Within DFT (r2SCAN), CuMgRhZr (F-43m) is found to have a ratio of absorption cross-section to particle volume for a small sphere suspended in water at wavelengths of 400 to 700 nm of 13 μm²/μm³ and a ratio of absorption cross-section to particle volume for a small sphere suspended in water at wavelengths of 700 to 1350 nm of 9.3 μm²/μm³.
Ag3Cu8Y (R3m) was studied in DFT (r2SCAN), where its ratio of absorption cross-section to particle volume for a small sphere suspended in water at wavelengths of 400 to 700 nm equals 21 μm²/μm³ and its ratio of absorption cross-section to particle volume for a small sphere suspended in water at wavelengths of 700 to 1350 nm equals 3.5 μm²/μm³.